Simulation summary

According to r2SCAN, KLiCu2Br4 (I222, no. 23) has an E_form of -1.18 eV/atom.
At the r2SCAN level, ZrNb5 (Cmmm, no. 65) (remark: doubtful) shows an electron-phonon interaction constant lambda of 1.992 and an electron mean free path at 300 K of 1.183 nm.